| crystal | space group | theory | density of states within about 0.4 eV of the Fermi energy [states/eV per atom] | G$_{Hill}$ [GPa] | Young's modulus E in the Hill approximation [GPa] | highest zone-center phonon frequency of the computed cell [cm-1] | ΔH$_{mix}$ relative to Y$_{3}$SnC (Pm$\bar{3}$m) and Y$_{3}$GeC (Pm$\bar{3}$m) [meV per atom] | Poisson's ratio ν$_{H}$ in the Hill approximation |
|---|---|---|---|---|---|---|---|---|
| SnY$_{6}$GeC$_{2}$ | Fm$\bar{3}$m | HISS | 0.370 | 73.10 | 172.8 | 516.6 | 3.849 | 0.182 |